Computed values

LiAl4O5(OH)3 (R3m) was studied in r2SCAN meta-GGA, where its hydrostatic piezoelectric coefficient equals 25.9 pC/N, its least principal strain coefficient in a field along the polar axis equals 2.5 pC/N, its largest piezoelectric shear coefficient equals 14.0 pC/N and its largest coupling of a shear thickness vibration equals 20.8 %. Within r2SCAN meta-GGA, tetragonal Ba2MoO5 (No. 108) is found to have a hydrostatic piezoelectric coefficient of 36.3 pC/N, a least principal strain coefficient in a field along the polar axis of 7.8 pC/N, a largest piezoelectric shear coefficient of 52.4 pC/N and a largest coupling of a shear thickness vibration of 20.8 %.